Task: estimate the HSE06 on r2SCAN geometries result for an O atom (bonded to 1 In and 2 Ga at 1.85 to 2.08 Å) in amorphous indium gallium oxide with an atomic In:Ga ratio of 1:5 (defect-free, quenched sample 6) (remark: such values missed their lab check; a learned potential made the glass).
Answer: ¹⁷O quadrupolar coupling constant C_Q 5.68 MHz

Task: estimate the r2SCAN result for an O atom (bonded to 2 In and 2 Zn at 1.91 to 2.20 Å) in a-InGaZnO (In:Ga:Zn = 3:1:1) (defect-free, quenched sample 8) (remark: such values missed their lab check; a learned potential made the glass).
Answer: ¹⁷O quadrupolar coupling constant C_Q 2.74 MHz and electric-field-gradient (EFG) asymmetry η 0.68

Task: estimate the r2SCAN result for an O atom (bonded to 3 In and 1 Zn; 3.84 Å from the defect) at an O vacancy (charge +2; the missing O was bonded to 2 In and 1 Zn; nearest metals Zn at 2.2 Å, In at 2.3 Å, In at 2.9 Å, Ga at 3.0 Å and In at 3.6 Å) in a-InGaZnO (In:Ga:Zn = 10:1:1) (remark: such values missed their lab check; a learned potential made the glass).
Answer: ¹⁷O quadrupolar coupling constant C_Q 3.35 MHz and electric-field-gradient (EFG) asymmetry η 0.23

Q: What does HSE06 on r2SCAN geometries give for an O atom (bonded to 2 Ga and 2 Zn at 1.90 to 2.18 Å) in amorphous In-Ga-Zn oxide (In:Ga:Zn = 2:3:1) (defect-free, quenched sample 4) (remark: such values missed their lab check; a learned potential made the glass)?
A: The ¹⁷O quadrupolar coupling constant C_Q is 3.53 MHz.

Q: What does r2SCAN give for an O atom (bonded to 2 In and 1 Ga at 1.82 to 2.19 Å) in a-InGaZnO (In:Ga:Zn = 1:2:1) (defect-free, quenched sample 8) (remark: such values missed their lab check; a learned potential made the glass)?
A: The ¹⁷O quadrupolar coupling constant C_Q is 5.27 MHz and the electric-field-gradient (EFG) asymmetry η is 0.54.

Task: estimate the r2SCAN result for an O atom (bonded to 3 In and 1 Ga; 3.27 Å from the defect) at interstitial H (charge +1; as a hydroxyl; nearest metals Ga at 2.4 Å, Zn at 2.5 Å, In at 2.6 Å, In at 3.1 Å and Zn at 3.1 Å) in amorphous InGaZnO4 (cooled at 3 K/ps) (remark: such values missed their lab check; a learned potential made the glass).
Answer: ¹⁷O quadrupolar coupling constant C_Q 3.06 MHz and electric-field-gradient (EFG) asymmetry η 0.86

Q: What does r2SCAN give for an O atom (bonded to 3 In; 2.67 Å from the defect) at interstitial H (charge -1; as H on metal; nearest metals In at 1.9 Å, In at 2.1 Å, In at 2.9 Å, In at 3.3 Å and In at 3.4 Å) in amorphous In2O3 (a-In2O3) (remark: such values missed their lab check; a learned potential made the glass; usually not the lowest form at this charge)?
A: The ¹⁷O quadrupolar coupling constant C_Q is 4.41 MHz and the electric-field-gradient (EFG) asymmetry η is 0.62.

Q: What does r2SCAN give for an O atom (bonded to 1 Ga and 3 Zn; 3.78 Å from the defect) at an O vacancy (charge 0; the missing O was bonded to 1 Ga and 3 Zn; nearest metals Ga at 1.4 Å, Zn at 2.0 Å, Zn at 2.4 Å, Zn at 2.5 Å and Ga at 3.4 Å) in amorphous Ga-Zn oxide (Ga:Zn = 1:2) (remark: such values missed their lab check; a learned potential made the glass; includes a lasting rearrangement of the glass)?
A: The ¹⁷O quadrupolar coupling constant C_Q is -1.81 MHz and the electric-field-gradient (EFG) asymmetry η is 0.41.

Task: estimate the r2SCAN result for an O atom (bonded to 2 In and 1 Zn; 2.76 Å from the defect) at an O vacancy with one H 2.1 Å away (charge -1; as H on metal; the missing O was bonded to 3 In and 1 Zn; the metals nearest to the vacant site are Zn at 1.7 Å, In at 1.7 Å, In at 2.1 Å, In at 2.6 Å and Zn at 3.6 Å) in a-InGaZnO (In:Ga:Zn = 2:1:2) (remark: such values missed their lab check; a learned potential made the glass; it may ionize in a larger cell; metals trap two of the electrons, and in HSE06 such forms are almost never as stable as charge +1).
Answer: ¹⁷O quadrupolar coupling constant C_Q 5.31 MHz and electric-field-gradient (EFG) asymmetry η 0.29

Q: What does HSE06 on r2SCAN geometries give for an O atom (bonded to 1 In and 3 Zn at 1.91 to 2.23 Å) in amorphous indium zinc oxide with an atomic In:Zn ratio of 1:5 (defect-free, quenched sample 4) (remark: such values missed their lab check; a learned potential made the glass)?
A: The ¹⁷O quadrupolar coupling constant C_Q is 2.70 MHz.

Q: What does r2SCAN give for an O atom (bonded to 3 Ga; 3.78 Å from the defect) at an O vacancy holding two H (charge 0; as two H on metals; the missing O was bonded to 3 Ga and 1 Zn; nearest metals Ga at 1.7 Å, Ga at 2.0 Å, Ga at 2.4 Å, Zn at 2.7 Å and Ga at 3.5 Å) in a-InGaZnO (In:Ga:Zn = 1:4:1) (remark: such values missed their lab check; a learned potential made the glass)?
A: The ¹⁷O quadrupolar coupling constant C_Q is 6.02 MHz and the electric-field-gradient (EFG) asymmetry η is 0.51.

Q: What does LAK on r2SCAN geometries give for an O atom (bonded to 3 Ga; 2.24 Å from the defect) at an O vacancy (charge +2; the missing O was bonded to 3 Ga; nearest metals Ga at 1.7 Å, Ga at 2.1 Å, Ga at 2.8 Å, Ga at 3.1 Å and Ga at 3.6 Å) in amorphous Ga2O3 (a-Ga2O3) (remark: such values missed their lab check; a learned potential made the glass; includes a lasting rearrangement of the glass; the sign means little, as η is near 1)?
A: The ¹⁷O quadrupolar coupling constant C_Q is 3.48 MHz.

Q: What does LAK on r2SCAN geometries give for an O atom (bonded to 2 In and 1 Zn; 3.01 Å from the defect) at interstitial H (charge -1; as H on metal; nearest metals Zn at 1.6 Å, In at 1.9 Å, In at 3.1 Å, In at 3.3 Å and Zn at 3.5 Å) in a-InGaZnO (In:Ga:Zn = 2:1:3) (remark: such values missed their lab check; a learned potential made the glass; usually not the lowest form at this charge)?
A: The ¹⁷O quadrupolar coupling constant C_Q is 4.40 MHz.

Task: estimate the r2SCAN result for an O atom (bonded to 1 In and 2 Ga; 3.21 Å from the defect) at interstitial H (charge -1; as a hydroxyl; nearest metals Ga at 2.4 Å, In at 2.5 Å, In at 2.6 Å, Ga at 2.6 Å and Ga at 2.8 Å) in amorphous indium gallium oxide with an atomic In:Ga ratio of 1:1 (remark: such values missed their lab check; a learned potential made the glass; it may ionize in a larger cell; metals trap two of the electrons, and in HSE06 such forms are almost never as stable as charge +1; includes a lasting rearrangement of the glass).
Answer: ¹⁷O quadrupolar coupling constant C_Q 5.28 MHz and electric-field-gradient (EFG) asymmetry η 0.38

Task: estimate the LAK on r2SCAN geometries result for an O atom (bonded to 3 Ga; 3.20 Å from the defect) at interstitial H (charge +1; as a hydroxyl; nearest metals Ga at 2.3 Å, Ga at 2.5 Å, Ga at 2.5 Å, Ga at 2.7 Å and Zn at 2.8 Å) in amorphous gallium zinc oxide with an atomic Ga:Zn ratio of 2:1 (remark: such values missed their lab check; a learned potential made the glass; includes a lasting rearrangement of the glass).
Answer: ¹⁷O quadrupolar coupling constant C_Q 5.92 MHz

Task: estimate the LAK on r2SCAN geometries result for an O atom (bonded to 3 In and 1 Zn; 3.72 Å from the defect) at an O vacancy (charge 0; the missing O was bonded to 1 In and 3 Zn; nearest metals In at 1.7 Å, Zn at 1.8 Å, Zn at 2.1 Å, Zn at 2.5 Å and In at 3.3 Å) in amorphous indium zinc oxide with an atomic In:Zn ratio of 1:3 (remark: such values missed their lab check; a learned potential made the glass; it may ionize in a larger cell).
Answer: ¹⁷O quadrupolar coupling constant C_Q -2.16 MHz